Simulation summary

orthorhombic Sc2Pd2Zn [Immm] was studied in MACE-MPA-0 (machine-learned potential) (remark: without LO-TO splitting), where its highest zone-center phonon frequency equals 220 cm⁻¹.
Pb4SSe3 [Pmmm] was studied in r²SCAN, where its volume equals 29 Å³ per atom.
Within PET-OMat-S (machine-learned potential), rhombohedral GeC (germanium carbide) [R-3m] (-0.5% isotropic strain within the (0001) plane) is found to have a volume of 12 Å³ per atom.
Al4GaN5 [Immm] was studied in SevenNet-0 (machine-learned potential) (remark: without LO-TO splitting), where its highest zone-center phonon frequency equals 785 cm⁻¹.
monoclinic Sc5GaN6 [P2/m] was studied in PBEsol, where its shear modulus (Hill average) equals 144.0 GPa, its Young's modulus (Hill average) equals 352.3 GPa, its Poisson's ratio (Hill average) equals 0.223, its longitudinal speed of sound in a polycrystal equals 9.165 km/s and its transverse speed of sound in a polycrystal equals 5.471 km/s.
hexagonal VP (vanadium phosphide) [P-6m2] was studied in PET-OMAD-S (machine-learned potential), where its bulk modulus equals 179 GPa.
monoclinic ZnGaAlS2O2 [C2] (+2% isotropic strain within the (001) plane) was studied in PBEsol, where its volume equals 17 Å³ per atom.
Within PET-MAD-S 1.6 (machine-learned potential), tetragonal Cs2CaI4 [I4/mmm] is found to have a lowest optical phonon at the zone centre (negative if imaginary) of 19.19 cm⁻¹.
MnFeAl2 [Fm-3m] was studied in PET-OMat-S (machine-learned potential), where its lowest optical phonon at the zone centre (negative if imaginary) equals 200.3 cm⁻¹.
Within PBEsol, orthorhombic Ag2SiS3 [Cmc2_1] is found to have a hole mass (harmonic mean over directions) of 0.747 m_e, a shear modulus (Hill average) of 17.54 GPa, a Young's modulus (Hill average) of 48.25 GPa, a Poisson's ratio (Hill average) of 0.375 and a longitudinal speed of sound in a polycrystal of 4.377 km/s.
cubic Ca2NiPd [Fm-3m] was studied in TPSS, where its formation energy equals -0.2 eV per atom.
Within r²SCAN, rhombohedral Zr3Mo3N4 [R32] is found to have a formation energy of -1.0 eV per atom.
monoclinic Sn2SSeTe2 [Pm] was studied in HSE06+D3(BJ), where its formation energy equals -0.3 eV per atom.
tetragonal CuCo2Al3 [P4/mmm] was studied in PET-OMat-S (machine-learned potential), where its lowest optical phonon at the zone centre (negative if imaginary) equals 126.9 cm⁻¹.
LaYInAl [Imm2] was studied in r²SCAN, where its lattice constant a equals 5.349 Å, its lattice constant b equals 5.350 Å, its lattice constant c equals 7.612 Å, its density equals 5.635 g/cm³, its mean distance to the nearest neighbour equals 3.281 Å and its mean distance from In to its 8 nearest neighbours equals 3.283 Å.
Within r²SCAN, CaGeO3 perovskite [Pnma] (-1.5% biaxial strain in the (100) plane) is found to have a longest distance from Ca to its first shell of neighbours of 2.565 Å and a strain normal to the (100) plane of 1.098 %.